First-principles data

[r2SCAN+SOC] silver bismuth rhodium oxide AgBi2RhO6 (space group R3), p-type transport (remark: The undoped crystal's own electrons and holes change the coefficient by 10 μV/K or more up to 10¹⁹ per cm³ at 300 K, up to 10²⁰ at 600 K and up to 10²¹ at 900 K, and the second set's often at heavier doping and lower temperature too. Those values, of which some even have their sign reversed, hang on the gap, and on giving electrons and holes the same relaxation time. r2SCAN usually makes a gap too narrow. HSE06 gives these bands a gap of 0.86 eV): Seebeck coefficient at 900 K and a carrier concentration of 1e+18 cm⁻³ = -100 μV/K, Seebeck coefficient at 900 K and a carrier concentration of 1e+19 cm⁻³ = -95 μV/K, Seebeck coefficient at 900 K and a carrier concentration of 1e+20 cm⁻³ = -41 μV/K, Seebeck coefficient at 900 K and a carrier concentration of 1e+21 cm⁻³ = 156 μV/K
[DFT (r2SCAN)] W3Mo intermetallic (space group Fm-3m): resistivity ρ at 300 K = 6 μΩ cm